1. MgHgSe2 (R3m): r²SCAN (remark: without LO-TO splitting) highest zone-center phonon 271 cm⁻¹
2. monoclinic CdAl₂Se₂Te₂ (C2), (001) biaxial strain, ε_∥ = +3%, ε_⊥ = 0: PBEsol (remark: doubtful) hole mass (harmonic mean over directions) 0.358 m_e